{"compound": "low-density a-InGaZnO4 (ρ = 5.24 g/cm³)", "system": "Ga atom (bonded to 4 O at 1.81 to 1.99 Å), defect-free, melt-quenched sample 6", "method": "HSE06 on r2SCAN geometries", "remark": "such values missed their lab check; a learned potential made the glass", "⁷¹Ga quadrupole coupling C_Q (eQV_zz/h) [MHz]": 25.9}